First-principles data

When a neutral lanthanum vacancy defect ($\mathrm{Vac_{La}}$) in La$_2$ScPd$_4$Si$_3$ (P$\bar{4}$m2, tetragonal) (supercell size: 30 atoms) is calculated with PBEsol, the density of states within about 0.4 eV of the Fermi level is 0.614 states/eV per atom.